DFT results

Formula & Space group & Theory & Width of the photon-energy range with hyperbolic dispersion [eV] & Mean ε2 over 800–2500 nm (interband only, no Drude term) \\
\hline
tetragonal Au$_5$CaMg$_4$ & P4/mmm & DFT (r2SCAN) & 0.00 & 35 \\
hexagonal Pt$_3$Yb$_5$ & P6$_3$/mcm & DFT (r2SCAN) & 0.00 & 39 \\
tetragonal BaPd$_2$Sb$_2$ & I4/mmm & r2SCAN+rVV10 & 0.00 & 10 \\
tetragonal P$_2$Ti$_2$W & P4/mbm & DFT (r2SCAN) & 0.00 & 48 \\
tetragonal Al$_2$Rh$_5$SnY$_2$ & P4/mbm & DFT (r2SCAN) & 0.00 & 40 \\
Y3Cu4Zn4 & Immm & DFT (r2SCAN) & 0.00 & 41 \\
Y2Mg3In4 & Cmce & DFT (r2SCAN) & 0.00 & 44 \\
monoclinic CuZn$_{11}$Zr & C2/m & DFT (r2SCAN) & 0.00 & 41 \\
orthorhombic In$_3$Mg$_4$ & Immm & DFT (r2SCAN) & 0.00 & 41 \\
tetragonal Cu$_2$Ti$_2$Zn & I4/mmm & DFT (r2SCAN) & 0.00 & 33 \\
orthorhombic Mg$_2$ScSn$_3$ & Cmmm & DFT (r2SCAN) & 0.00 & 46 \\
Mg5Ag3 & I4/mcm & DFT (r2SCAN) & 0.00 & 77 \\
tetragonal Cu$_3$PdTi$_8$ & P4/mmm & DFT (r2SCAN) & 0.00 & 41 \\
tetragonal NiPt$_2$Sn & I4/mmm & DFT (r2SCAN) & 0.00 & 43 \\
hexagonal Ga$_3$Ho & P6$_3$/mmc & DFT (r2SCAN) & 0.00 & 59 \\
trigonal Al$_2$La$_3$NiO$_9$ & P$\bar{3}$m1 & r2SCAN+U & 0.31 & 2.6 \\